Computed values

- a-InGaZnO (In:Ga:Zn = 3:1:2), In atom (bonded to 4 O; 2.67 Å from the defect) at interstitial H (charge -1; as a hydroxyl; nearest metals Zn at 2.4 Å, Zn at 2.4 Å, Zn at 2.6 Å, In at 2.6 Å and In at 2.7 Å): LAK on r2SCAN geometries (remark: such values missed their lab check, which had only other elements; a learned potential made the glass; it may ionize in a larger cell; metals trap two of the electrons, and in HSE06 such forms are almost never as stable as charge +1) QCC C_Q for In-115 -279 MHz
- glassy InGaZnO$_4$, In atom (bonded to 6 O; 4.00 Å from the defect) at interstitial H (charge -1; as H on metal; nearest metals Zn at 1.8 Å, In at 1.8 Å, In at 2.6 Å, In at 3.2 Å and Ga at 3.3 Å): r²SCAN (remark: such values missed their lab check, which had only other elements; a learned potential made the glass; usually not the lowest form at this charge; includes a lasting rearrangement of the glass) QCC C_Q for In-115 -193 MHz, electric-field-gradient (EFG) asymmetry η 0.55